Compound & Space group & Theory & ΔE_hull [meV per atom] & Energy of cohesion [eV/atom] & D_calc [g/cm3] \\
\hline
Cs₂NbO₄H & Cmc2₁ & DFT-r2SCAN & 50 & 4.89 & 3.63 \\